Computed values

formula  symmetry  system  theory  result
trigonal CaZnSbH  P3m1  neutral missing Zn atom, 36-atom host supercell  DFT-PBEsol  calculated widest band gap in the vicinity of the Fermi level 0.930 eV; calculated highest occupied to lowest unoccupied eigenvalue gap 0.000 eV
tetragonal VIr2Zn  P4/mmm  -  DFT-r2SCAN  calculated band gap 0.00 eV
trigonal Pb2SnSTe2(11-20) surface  P3m1  slab thickness = 8.8 Å  DFT-PBEsol  IP 4.62 eV
Sc6Ge2PS3  C2/m  neutral S-on-Ge antisite, 36-atom cell  DFT-r2SCAN  mean density of states in a window of roughly ±0.4 eV centred on EF 0.290 states/eV per atom